According to DFT (PBEsol), rhodium aluminide (RhAl) (P63/mmc, no. 194) (remark: doubtful) has a mean Fermi velocity ⟨vF⟩ of 5.099 10⁵ m/s.
According to DFT (PBE), hcp lanthanum (-2.25% biaxial strain parallel to (10-10)) (remark: doubtful) has a mean Fermi velocity ⟨vF⟩ of 2.967 10⁵ m/s.